formula  space group  functional  result  experiment
rhombohedral Ti6Ni7  R-3m, rhombohedral  DFT-r2SCAN  density 6.87 g/cm³; energy above competing phases 50 meV/atom; cohesive energy 5.03 eV/atom; states at Fermi level 0.88 per eV per atom  -
tetragonal RbCaBrCl2  P4mm, tetragonal  r2SCAN+rVV10  density 2.84 g/cm³; energy above competing phases 28 meV/atom; cohesive energy 3.91 eV/atom  -
monoclinic Ti8O2N3  C2/m, monoclinic  DFT-r2SCAN  density 5.10 g/cm³; energy above competing phases 73 meV/atom; cohesive energy 6.22 eV/atom; states at Fermi level 0.57 per eV per atom  -
γ-Ti3O5  -  DFT-r2SCAN  density 4.35 g/cm³; energy above competing phases 7 meV/atom; states at Fermi level 0.47 per eV per atom  density = 4.35 g/cm³ (γ, monoclinic, X-ray density)
orthorhombic Bi2WO6  Pca21, orthorhombic  DFT-PBEsol  density 9.44 g/cm³  density = 9.5 g/cm³
monoclinic Sr2CdBr6  P21/c, monoclinic  r2SCAN+rVV10  density 4.69 g/cm³; energy above competing phases 7 meV/atom; cohesive energy 3.53 eV/atom  -
rhombohedral Ga2S3  R-3c, rhombohedral  DFT-r2SCAN  density 4.30 g/cm³; energy above competing phases 181 meV/atom; cohesive energy 3.54 eV/atom  Ga2S3 (Cc): density = 3.7 g/cm³, cohesive energy = 3.92 eV per atom (heats of formation)
orthorhombic ScZr7  Immm, orthorhombic  DFT-r2SCAN  density 6.03 g/cm³; energy above competing phases 26 meV/atom; cohesive energy 5.47 eV/atom; states at Fermi level 0.56 per eV per atom  -